First-principles data

We ran rev-vdW-DF2 on CHCCHCC on Al-terminated NiAl(100) (remark: this method missed its lab check) and found that its ΔE_f [CH4(g)/H2(g) reference] is 6.01 eV. We ran optB88-vdW//rev-vdW-DF2 on Co(CH3N(CH2)CH2CH2N(CH3)CH3) adsorbed on Al/Co-terminated CoAl(110) precovered with 5.5 AlCl per nm² (slab area 0.91 × 10⁻¹⁴ cm² per cell) (remark: the same calculation in rev-vdW-DF2 missed its lab check on clean surfaces; an adsorbed state may be short-lived) and found that its ΔE_form (ref. Co(s), CH4(g), NH3(g), H2(g)) is 5.67 eV and its coverage-induced change in adsorption energy from the clean surface (positive if weaker) is 0.53 eV. We ran RPBE//rev-vdW-DF2 on an atomic W adsorbate on Si-terminated t-WSi2(112) with 14.5 preadsorbed Si/nm² (slab area 1.24 × 10⁻¹⁴ cm² per cell) (remark: the same calculation in rev-vdW-DF2 missed its lab check on clean surfaces; an adsorbed state may be short-lived; the search may have missed a lower arrangement of the layer) and found that its E_form relative to bulk W is 0.56 eV and its coverage-induced change in adsorption energy from the clean surface (positive if weaker) is -0.75 eV. We ran rev-vdW-DF2 on CF2CCHC(CF2)O adsorbed on Al/Cu-terminated θ-CuAl2(101) (remark: this method missed its lab check) and found that its E_form using H2O, CH4, HF and H2 gases as references is 8.37 eV. When TaBr/TaSi2(10-12) (Si-terminated, Si precoverage 15.7 nm⁻²) (slab area 1.53 × 10⁻¹⁴ cm² per cell) is calculated with RPBE//rev-vdW-DF2 (remark: the same calculation in rev-vdW-DF2 missed its lab check on clean surfaces; the layer has a lower arrangement that the search missed; the layer is metastable), the formation energy E_f with respect to solid tantalum and gaseous HBr and H2 is -2.04 eV. When a Si vacancy near the interface of ZrO2/SiO2 on Si(001) (1.7 Å into the Si from interface 1, the upper (001) face of Si against SiO2, at a site bonded to 4 Si, Fermi level at the VBM of Si, against Si) is calculated with r²SCAN (remark: one site in one model; includes a wider rearrangement of the stack; not checked against measurements), the formation energy of the defect with charge q = 0 is 3.38 eV and the formation energy of the defect with charge q = -1 is 3.76 eV. When interstitial oxygen near the interface of amorphous Al2O3 on (-201) β-Ga2O3 (4.2 Å into the β-Ga2O3 from interface 1, bonded to 2 O at charge +2, bonded to 3 Ga at charge -2, Fermi level at the VBM of β-Ga2O3, against O2 molecules) is calculated with HSE06 (remark: one site in one model; its depth differs with its charge; not checked against measurements), the formation energy of the defect with charge q = +1 is 0.86 eV. We ran RPBE//rev-vdW-DF2 on CH3NCH on Al-terminated Ni2Al3(10-11) (remark: the same calculation in rev-vdW-DF2 missed its lab check) and found that its formation energy E_f with respect to gaseous CH4, NH3 and H2 is 1.99 eV. We ran r²SCAN+rVV10//rev-vdW-DF2 on the OH adsorbate on Rh(111) with an existing adlayer of 1.9 C5H4Me per nm² (slab area 1.57 × 10⁻¹⁴ cm² per cell) (remark: the same calculation in rev-vdW-DF2 missed its lab check on clean surfaces; the slab's lower magnetic state isn't used) and found that its ΔE_f [H2O(g)/H2(g) reference] is -0.15 eV. When SiHCl2 adsorbed on Si-terminated NbSi2(10-12) precovered with 3.9 N(CH3)2 per nm² (1.53 nm² cell) is calculated with optB88-vdW//rev-vdW-DF2 (remark: the same calculation in rev-vdW-DF2 missed its lab check on clean surfaces; the surface itself rearranges; the layer rearranges into a higher form than its reference, and a lower one may exist), the formation energy E_f with respect to gaseous HCl, SiH4 and H2 is -1.78 eV and the coverage-induced change in adsorption energy from the clean surface (positive if weaker) is 0.73 eV. When an O vacancy near the interface of orthorhombic HfO2(100) on amorphous Al2O3 (5.1 Å into the amorphous Al2O3 from interface 2, at a site bonded to 3 Al, Fermi level at the VBM of orthorhombic HfO2, against O2 molecules) is calculated with HSE06 (remark: one site in one model; a lower structure may be missing; not checked against measurements), the formation energy of the defect with charge q = +2 is -0.25 eV. We ran RPBE//rev-vdW-DF2 on atomic O adsorbed on Al-terminated RuAl(100) precovered with 11.2 CO per nm² (1.07 nm² cell) (remark: the same calculation in rev-vdW-DF2 missed its lab check on clean surfaces; the layer rearranges into a higher form than its reference, and a lower one may exist) and found that its ΔE_f [H2O(g)/H2(g) reference] is 0.80 eV and its coverage-induced change in adsorption energy from the clean surface (positive if weaker) is 1.62 eV.